VNi2Si2 in I4/mmm | PBEsol | frequency of the lowest Γ-point optical mode (negative values denote imaginary frequencies) 158.5 cm⁻¹
ZrAuAl in Pnma | PET-MAD-S 1.6 (machine-learned potential) | frequency of the lowest Γ-point optical mode (negative values denote imaginary frequencies) 48.15 cm⁻¹
LiVPtCd in F-43m | optB88-vdW | frequency of the lowest Γ-point optical mode (negative values denote imaginary frequencies) 155.8 cm⁻¹
Ru4IrPdGe2 in P-4m2 | SevenNet-l3i5 (machine-learned potential) | frequency of the lowest Γ-point optical mode (negative values denote imaginary frequencies) -70.16 cm⁻¹
Ag2SbInTe4 in C2 | PET-OMat-S (machine-learned potential) | frequency of the lowest Γ-point optical mode (negative values denote imaginary frequencies) 21.39 cm⁻¹
CoPt6Ni5 in Immm | EAM (force field) | frequency of the lowest Γ-point optical mode (negative values denote imaginary frequencies) 66.84 cm⁻¹
LaRu2Zn2C in P4/mmm | HSE12 | frequency of the lowest Γ-point optical mode (negative values denote imaginary frequencies) 110.8 cm⁻¹
BaMg2Hg3O6 in C2/m | r²SCAN | frequency of the lowest Γ-point optical mode (negative values denote imaginary frequencies) 32.27 cm⁻¹